Simulation summary

thermal ALD of Ni2Al3 on Al-terminated Ni2Al3(10-11) from NiCp(NO), then AlI3, then H2, doses: 10 Pa for 2 s then 100 Pa for 10 s then 100 Pa for 10 s, with 5 s purges | a mean-field microkinetic model on optB88-vdW//rev-vdW-DF2 (worse than guessing on published processes) (remark: this model missed its lab check; growth from the precursor alone may be false; the model has no sink for the precursor's carbon, so any that stays limits growth; saturation is unsure, as dense layers rebuild the surface; no growth of Ni2Al3, with solid C favoured; that may be false, as this functional puts deposition too far uphill) | net Al atom uptake per ALD cycle at 200 °C: 0.00 atoms/nm² | net Ni atom uptake per ALD cycle at 200 °C: 0.00 atoms/nm² | net Al atom uptake per ALD cycle at 300 °C: 0.00 atoms/nm² | net Ni atom uptake per ALD cycle at 300 °C: 0.00 atoms/nm²